Calculations on V2Ni3Zn (#123) with DFT (PBEsol) yield an E_f of -0.23 eV/atom.